Calculated properties

Ta3Ti2Ru7 (space group P-3m1)
functional: PET-OMat-S (machine-learned potential)
Hill-averaged shear modulus G_H: 41.75 GPa
modulus of elasticity (Hill average): 118.1 GPa
single-crystal elastic constant C11: 327.0 GPa
single-crystal elastic constant C12: 186.7 GPa
single-crystal elastic constant C13: 178.4 GPa
single-crystal elastic constant C33: 326.8 GPa

CrMnRh4Al2 (space group P4/mmm)
functional: PBEsol+DMFT
max. long-lived d moment (PM state): 3.933 Bohr magnetons
largest instantaneous d-shell magnetic moment: 4.043 Bohr magnetons

monoclinic Au2Ag3Zn6(100) surface (space group C2/m, no. 12), 6.2 Å film
functional: GGA-PBEsol
surface energy γ: 0.86 J/m²

tetragonal Ti3Co5Al2(110) surface (space group P4/mmm, no. 123), 8.2 Å film
functional: r²SCAN
remark: doubtful
E_vac − E_F: 4.44 eV